Simulation summary

Ga2SbI in #187; PET-MAD-S 1.6 (machine-learned potential) (remark: doubtful: it includes the strain energy of another functional's geometry); formation energy per atom: -0.05 eV per atom
NaGaSSe in #160; rev-vdW-DF2; formation energy per atom: -0.82 eV per atom
TiZr2Zn in R-3m; SevenNet-l3i5 (machine-learned potential); formation energy per atom: -0.08 eV per atom
HfSn5N8 in #82; PET-OMat-S (machine-learned potential); formation energy per atom: -0.02 eV per atom